Computed values

Li₂TaNbO₆ (space group R3, no. 146), [0001] axis strained uniaxially by +0.8% by DFT (PBE) -> hole mass (harmonic mean over directions) 1.868 m_e, energy relative to the unstrained cell 0.365 meV/atom, uniaxial stress, positive in tension 1.593 GPa
Mg₂Cd₂SeTe₃ (space group R3m, no. 160) by DFT (PBE) -> lattice constant a 4.570 Å, lattice constant c 44.56 Å, density 4.545 g/cm³, mean distance to the nearest neighbour 2.749 Å
SnGeO4 (space group Cmmm), +1% uniaxial strain along [100] by DFT (PBE) -> lattice constant a 6.592 Å, lattice constant b 6.654 Å, lattice constant c 3.073 Å, density 6.291 g/cm³, mean distance to the nearest neighbour 1.960 Å, shortest distance from Ge to its first shell of neighbours 1.929 Å
Na₂Mg₂NiGa (space group Fmmm, no. 69) by DFT (PBE) -> largest spin moment on one atom 0.000 μB
AgAu2Bi (space group F-43m) by SevenNet-0 (machine-learned potential) (remark: without LO-TO splitting) -> highest zone-center phonon 81 cm-1
In₃GaO₆ (space group R3, no. 146) by PBE0 -> calculated smallest direct gap 3.776 eV
NiSnN₂ (space group P3m1, no. 156) by DFT (r2SCAN) -> formation energy 0.4 eV/atom
Nb₂WMoSe₈ (space group Imm2, no. 44), biaxially strained by -4.5% in the (010) plane, cell otherwise fixed by GFN1-xTB (tight binding) -> density of states within about 0.4 eV of the Fermi level 0.621 states/eV per atom
SnSiO₄ (space group F4̄3m, no. 216) by HSEsol -> calculated band gap 4.8 eV
HfZr₃O₈ (space group C2/m, no. 12) by HSEsol -> calculated band gap 5.2 eV
ZrCl₃ (space group P6₃/mcm, no. 193), [11̄00] axis strained uniaxially by -0.75% by DFT-LDA (remark: doubtful) -> density of states within about 0.2 eV of the Fermi level 0.373 states/eV per atom
Hg2SSe (space group R3m) by DFT (PBEsol) -> density 7.832 g/cm³, mean distance to the nearest neighbour 2.572 Å, lattice constant a 4.247 Å, lattice constant c 20.86 Å, mean distance from the Hg site to its 4 nearest neighbours 2.604 Å